DFT results

tetragonal MnFeNi2 (I-4m2), (100) facet, 3.6 Å thin film / DFT (PBE) / work function φ 4.1 eV
monoclinic AlB3N2P2 (Cm), (010) facet, 4.6 Å thin film / PBE+D3 (remark: doubtful: it includes the strain energy of another functional's geometry) / specific surface energy 1.2 J/m^2
NaCl-type AgCl, neutral missing silver atom, Ag-rich environment, 32 atoms per supercell / r2SCAN meta-GGA (remark: doubtful: it includes the strain energy of another functional's geometry) / E_f 0.5 eV
rhombohedral CrZnTe2 (R-3m), (11-20) facet, 7.9 Å thin film / DFT (PBEsol) (remark: not the ground state) / specific surface energy 0.6 J/m^2